Simulation summary

- a-InGaZnO (In:Ga:Zn = 2:1:2), In atom (bonded to 5 O; 3.10 Å from the defect) at an O vacancy (charge +2; the missing O was bonded to 1 In, 1 Ga and 1 Zn; nearest metals Zn at 2.7 Å, Zn at 2.7 Å, Ga at 2.8 Å, In at 3.1 Å and Ga at 3.6 Å): r²SCAN (remark: such values missed their lab check, which had only other elements; a learned potential made the glass; includes a lasting rearrangement of the glass) ¹¹⁵In NMR quadrupolar coupling parameter C_Q 250 MHz, η (EFG) 0.44